DFT results

Q: What does HSE12s give for Ni₄TiHf (F4̄3m)?
A: The average volume per atom is 12.8 Å³ per atom.

Task: estimate the OFR2 result for Nb6InBi (Pm-3).
Answer: average volume per atom 18.6 Å³ per atom

Q: What does r2SCAN+rVV10 give for PGaO2S (P4mm)?
A: The average volume per atom is 13.5 Å³ per atom.

Task: estimate the HSE06 result for MoSc₂N₄ (Fddd).
Answer: average volume per atom 12.7 Å³ per atom